compound; system; functional; remark; result
uncovered cubic TaN(100) in a distorted form; "reaction Ta(NMe2)5 → Ta(NMe2)4* + NMe2* (Ta(NMe2)5 = pentakis(dimethylamido)tantalum) at a full inhibitor layer of bis(dimethylamino)dimethylsilane (bound by SiMe2(NMe2)2 → SiC4H12N* + C2H6N*; 1.3 per nm²), less one molecule per cell,, 1.54 nm² cell, gas at 10 Pa"; transition-state theory on rev-vdW-DF2//r2SCAN+rVV10; "not checked against measurements; from a constrained structure, not a true saddle; its electronic state is in doubt; the ideal slab's distortion is peculiar to this cell; with estimated vibrations"; "activation energy for reaction out of the adsorbed state from the Arrhenius equation at 250 °C 0.09 eV; decadic logarithm of the rate coefficient in s⁻¹ for reaction out of the adsorbed state at 250 °C 12.3; common logarithm of the rate coefficient for the reverse process (per second) at 250 °C 11.3; log10 of the gross forward rate per site in s⁻¹ at 250 °C, not corrected for the reverse reaction 4.1"
bare Cu(100) surface; "reaction Ru(EtCp)2 → C14H17Ru* + H* (by C-H scission; Ru(EtCp)2 = bis(ethylcyclopentadienyl)ruthenium) at a full inhibitor layer of (dimethylamino)trimethylsilane (bound by SiMe3(NMe2) → SiC5H14N* + ½ H2; 2.0 per nm²), 1.01 nm² cell, gas at 10 Pa"; transition-state theory on r2SCAN+rVV10; "not checked against measurements; with estimated vibrations"; "common logarithm of the rate coefficient for the reverse process (per second) at 250 °C 7.4; log10 of the reactive uptake coefficient at 250 °C -14.8"
amorphous SiO2 with a methylated surface, used as a model of SiOCH, having 2.8 Si-CH3 and 1.4 OH per square nanometer; "tris(dimethylamino)silane adsorbed on a full inhibitor layer of (dimethylamino)trimethylsilane (bound by SiMe3(NMe2) + H* → SiC3H9* + C2H7N; 0.7 per nm²), 1.45 nm² cell"; transition-state theory on ωB97M-V//r2SCAN+rVV10; "not checked against measurements; one patch of a glass that a learned potential made; the slab may have a lower form; with estimated vibrations"; "Arrhenius activation energy E_a,des for desorption of the intact molecule, T = 250 °C 0.73 eV; base-10 logarithm of the rate constant for desorption of the intact molecule in s⁻¹ at 150 °C 9.7; base-10 logarithm of the rate constant for desorption of the intact molecule in s⁻¹ at 250 °C 11.3; base-10 logarithm of the rate constant for desorption of the intact molecule in s⁻¹ at 350 °C 12.5"
Ge(100)-(2×1), with one H on each dimer atom; reaction Ge-H* + SnCl4 → Ge-SnCl3* + HCl, 1.28 nm² cell; ωB97M-V//r2SCAN+rVV10; not checked against measurements; "energy change of reaction from isolated reactants to adsorbed products -0.82 eV; reaction energy for desorption of the gaseous product 0.21 eV"
AlN(0001), with NH2 on three in four of the top Al atoms and NH3 on the rest, carrying the product of RuCpEt(CO)2 → Ru(C5H5)Et(CO)* + CO; H2 adsorbed, 1.00 nm² cell, gas at 10 Pa; transition-state theory on optB88-vdW//r2SCAN+rVV10; "not checked against measurements; the polar slab has an unscreened field; the precursor's own reaction is doubtful"; log10 θ_eq of the intact molecule at 250 °C, neglecting reactions -6.7
bare W(110) surface; "reaction Mo(cht)(CO)3 → C10H7MoO3* + H* (by C-H scission; Mo(cht)(CO)3 = tricarbonyl(cycloheptatriene)molybdenum) at a full inhibitor layer of pyridine (bound by pyridine → C5H4N* + ½ H2; 4.7 per nm²), less one molecule per cell,, 1.48 nm² cell, gas at 10 Pa"; transition-state theory on r2SCAN+rVV10; "not checked against measurements; with estimated vibrations"; log₁₀ of the Arrhenius prefactor for the surface reaction starting from the adsorbed state, in s⁻¹, at 250 °C 9.4
Si0.5Ge0.5(100) surface with each dimer's Si bearing OH and its Ge bearing H, on alternate sides of the dimer row; reaction MoF6 → MoF6* (in which the surface's Si-Ge bond parts), 1.22 nm² cell; r2SCAN+rVV10; "this method missed its lab check on barriers; a spin crossing wasn't calculated; an electron probably moves on adsorption; its electronic state is in doubt; one random arrangement of the alloy; the path was followed in a higher electronic state"; activation barrier from the adsorbed state 0.60 eV
bare Ru(0001) surface; "HfCl4 adsorbed on a full inhibitor layer of octylphosphonic acid (bound by OctPO3H2 → PC8H18O3* + ½ H2; 5.7 per nm²), 1.57 nm² cell"; r2SCAN+rVV10; -; "shortest distance from the molecule's Hf to an inhibitor's H 3.16 Å; z-position of the precursor Hf relative to the top heavy atom of the undisturbed layer 2.3 Å; Bader charge of the adsorbate -0.03 e"
Cu2O(100) surface with 5.6 bridging OH per nm² (a model of copper's native oxide), on which O-H* + MoF6 has given O-MoF5* + HF, carrying that product; reaction MoF5* + H2 → MoHF4* + HF, 1.43 nm² cell, gas at 10 Pa; transition-state theory on rev-vdW-DF2//r2SCAN+rVV10; "not checked against measurements; a lower path may exist; a spin crossing wasn't calculated; other bonds change too; the precursor's own reaction is doubtful; the saddle covers only part of the step"; "base-10 logarithm of the per-site net rate in s⁻¹ at 150 °C, assuming no competing reactions -15.9; base-10 logarithm of the per-site net rate in s⁻¹ at 250 °C, assuming no competing reactions -11.7; base-10 logarithm of the per-site net rate in s⁻¹ at 350 °C, assuming no competing reactions -8.9; base-10 logarithm of the per-site net rate in s⁻¹ at 450 °C, assuming no competing reactions -6.9"
amorphous Ta2O5 with 4.7 OH per nm², carrying the product of O-H* + Mo(C6H6)2 → O-Mo(C6H6)(C6H6·H)*; reaction Mo(C6H6)(C6H6·H)* + H2 → MoH(C6H6)(C6H6·H)* + H* (with that H on an atom that held the fragment), 1.27 nm² cell; HSE06-D3(BJ)//r2SCAN+rVV10; "not checked against measurements; a lower path may exist; its electronic state is in doubt; one patch of a glass that a learned potential made; the slab has a lower form"; "activation barrier from the adsorbed state 1.24 eV; transition-state energy relative to the separated reactants 1.14 eV"
bare Mo(110); reaction Ru(EtCp)(dmpd) → Ru(EtCp)* + dmpd* (Ru(EtCp)(dmpd) = (2,4-dimethylpentadienyl)(ethylcyclopentadienyl)ruthenium), 1.12 nm² cell, gas at 10 Pa; transition-state theory on optB88-vdW//r2SCAN+rVV10; "r2SCAN+rVV10 missed its lab check on sticking probabilities; a higher saddle may lie on the way; crowded by its periodic images; the adsorbed molecule has a nearly broken bond; with estimated vibrations"; "base-10 logarithm of the per-site net rate in s⁻¹ at 150 °C, assuming no competing reactions 1.8; base-10 logarithm of the per-site net rate in s⁻¹ at 250 °C, assuming no competing reactions 3.7; base-10 logarithm of the per-site net rate in s⁻¹ at 350 °C, assuming no competing reactions 4.1; base-10 logarithm of the per-site net rate in s⁻¹ at 450 °C, assuming no competing reactions 4.1"
TiN(111) capped with a complete NH layer in place of the next N layer; reaction N-H* + Hf(OtBu)4 → N-Hf(OtBu)3* + tBuOH (Hf(OtBu)4 = tetrakis(tert-butoxo)hafnium), 1.47 nm² cell; rev-vdW-DF2//r2SCAN+rVV10; "r2SCAN+rVV10 missed its lab check on barriers; the saddle covers only part of the step"; "activation barrier from the adsorbed state 0.92 eV; transition-state energy relative to the separated reactants 0.05 eV"